DFT results

c-BP; RPBE//rev-vdW-DF2 (remark: not checked against measurements); harmonic free energy of formation at 200 °C (from α-boron and black phosphorus): -0.398 eV/atom; harmonic free energy of formation at 300 °C (from α-boron and black phosphorus): -0.392 eV/atom; harmonic free energy of formation at 400 °C (from α-boron and black phosphorus): -0.387 eV/atom